DFT results

[DFT-r2SCAN] aluminum on W sites in the tetragonal WSi2(110) / Ta-terminated WC-type TaN(0001) coincidence interface, one impurity atom per 0.71 nm², near-coincidence match of 4:9 surface cells, in-plane rotation 0.2°, misfit accommodated by straining TaN 3.1% and 2.3% (remark: not checked against measurements; an idealized interface, with no sites tried inside the TaN; the host has moments that may be an artifact; the conductor would break within itself first): free-surface segregation energy from a substitutional site in bulk WSi2 (negative if bound) (solute on the WSi2 fracture surface) = -3.36 eV
[DFT-r2SCAN] W replacing Si at the coincidence heterointerface of the tetragonal polymorph of WSi2, (110) face, and the Ti-terminated (111) face of TiN, one antisite in an interface area of 0.71 nm², surface-cell ratio 4:9, relative rotation 0.2°, mismatch accommodated in TiN (1.2%, 0.4%) (remark: not checked against measurements; an idealized interface, with no sites tried inside the TiN; the conductor would break within itself first): free-surface segregation energy from a substitutional site in bulk WSi2 (negative if bound) (antisite atom on the TiN fracture surface) = 0.24 eV